{"formula": "Ni2Si3", "sg": "P-3m1, no. 164", "xc": "DFT (r2SCAN)", "net magnetic moment [μB per atom]": 0.00}
{"formula": "Ga2Sb2Te5", "sg": "P-3m1", "xc": "rev-vdW-DF2", "net magnetic moment [μB per atom]": 0.00}
{"formula": "cubic Mg3Sb2", "xc": "r2SCAN+rVV10", "net magnetic moment [μB per atom]": 0.00}
{"formula": "Pr5CoSb2", "sg": "Pnma, no. 62", "xc": "r2SCAN+rVV10", "remark": "4f moments left out", "net magnetic moment [μB per atom]": 0.00}
{"formula": "TiTa4W3", "sg": "Pmmm, no. 47", "xc": "DFT (r2SCAN)", "net magnetic moment [μB per atom]": 0.00}
{"formula": "Zr6Ru7Ga16", "sg": "Fm-3m, no. 225", "xc": "DFT (r2SCAN)", "net magnetic moment [μB per atom]": 0.00}
{"formula": "TaRhSi", "sg": "Pnma, no. 62", "xc": "r2SCAN+rVV10", "net magnetic moment [μB per atom]": 0.00}
{"formula": "CeRhSi3", "sg": "I4mm, no. 107", "xc": "DFT (r2SCAN)", "net magnetic moment [μB per atom]": 0.00}